Calculated properties

Q: What does DFT (r2SCAN) give for Sn2Cs2Br3Cl2I (space group #38)?
A: The electron effective mass m* is 0.20 m₀.

Q: What does DFT (r2SCAN) give for In3CoNi2 (space group #65)?
A: The intrinsic resistivity at 300 K is 11.6 μΩ·cm.